Calculated properties

With r2SCAN+rVV10, we obtain for ZnSi3As2 in P-3m1 a ΔHf of 0.0 eV per atom.
With r²SCAN, we obtain for LaAgRu4O12 in C2/m a shear modulus G of 39 GPa and a Young's modulus of 105 GPa.
Calculations on ZnBe3Se4 (zinc beryllium selenide) in P-4m2 with r2SCAN+rVV10 yield a density of 4.62 g/cm^3, an energy relative to the most stable decomposition products of 19 meV/atom and a cohesive energy (E_coh) of 3.91 eV per atom.
With r²SCAN, we obtain for ScAsO3 in R-3 a ΔHf of -2.5 eV per atom.
Calculations on PtSnSe in P213 with r2SCAN+rVV10 yield a bulk modulus B0 of 122 GPa.
With r²SCAN, we obtain for a (211)-oriented intermetallic LaPt4Ag surface in F-43m a surface energy σ of 1.6 J m-2.
Calculations on NaTlGa2Te3 (sodium thallium gallium telluride) in C2/m with r2SCAN+rVV10 yield a mean atomic volume of 31 Å3/atom.
With r2SCAN+rVV10, we obtain for CsAgIn2Te4 (cesium silver indium telluride) in P3121 a magnetization M of 0.0 μB/atom.